Compound	Symmetry	System	lab value	Theory	Calculated band gap [eV]
PbGe3Si	Imm2	under uniaxial strain of -1.5% in the [010] direction	-	PBEsol	0.0
LiCoNiGe	F-43m	-	-	HSE06	0.0
Ta2MoAsP2	Amm2	-	-	PBEsol	0.0
Ge2STe	Cm	+1% biaxial strain in the (100) plane	-	B3PW91	1.3
WPd3	I4/mmm	pressure: 10 GPa	-	HSE06	0.0
zinc-blende gallium(III) nitride	F-43m	under uniaxial strain of +1.5% in the [111] direction	unstrained GaN (cubic, F-43m): band gap 3.3 eV	WC	1.6
Li2Ga2S3Se	C2	+4.5% shear deformation between [001] and [010]	-	DD-r²SCANH	4.6
VPd	Pmma	under uniaxial strain of -0.75% in the [100] direction	-	HSE06	0.0
TaNi5	P-62m	under uniaxial strain of -3% in the [0001] direction	-	WC	0.0
MgCd2Zn5Se8	P3m1	-	-	HSE06	2.0
Al5N4As	Imm2	-	-	HISS	0.0
10H-zinc(II) sulfide	P63mc	under biaxial strain of -0.8% in the (0001) plane	unstrained ZnS (phase not stated): band gap 3.7 eV (0 K)	LDA	2.1
RbLiI2O6	Pm	-	-	HSE12s	4.9
LaInTe2	R3m	+2% axial strain along [11-20] at fixed cross-section	-	r2SCAN	1.0
Zr2Ni2Sn	Cmmm	-	-	HISS	0.0
SrPtGa2Si	I4mm	-	-	rMS-RPBEl	0.0
PtZnIn2	P63/mmc	-	-	HSEsol	0.0
Bi2Te2Se	Immm	-	Bi2Te2Se (R-3m): band gap 0.3 eV	PBEsol	0.0
Pd2RhAl3	P-3m1	-	-	HSE12	0.0
Hf2PtS5Se	P3m1	-1% uniaxial strain along [1-100]	-	DD-RSH-CAM	1.1
Cd2HgIn3Sb3S3	Cm	-	-	TPSS	0.0
CsInZrF6	C2	-	-	HSE06	4.8
hafnium dioxide (HfO2)	Pbca	-	HfO2 (phase not stated): band gap 5.9 eV	HSE06	6.0
Ba2PbS3	P-3m1	-	-	HSE06	2.8